First-principles data

V_O–N complex near the a-ZrO2/a-SiO2 interface, 0.3 Å into the a-ZrO2 from interface 1 | r2SCAN (remark: one site in one model; shallow levels aren't counted; the defect moves or rebonds away from this site; includes a wider rearrangement of the stack; a charge that is stable in HSE06 wasn't tried in r2SCAN) | stable charge with the Fermi level at the VBM of amorphous ZrO2 2 e | stable charge with the Fermi level at the CBM of amorphous ZrO2 -1 e